r-TiAl2, (001) face, 6.0 Å film / DFT-PBE (remark: doubtful: it includes the strain energy of another functional's geometry) / γ_surf: 1.7 J m⁻²